First-principles data

cubic WCd12 in No. 204
functional: PBEsol
density of states within about 0.4 eV of the Fermi level: 0.395 states/eV per atom

monoclinic ordered AlTeCl0.5Br0.5 in No. 8
functional: r2SCAN+rVV10+SOC
mean electron effective mass: 0.35 electron masses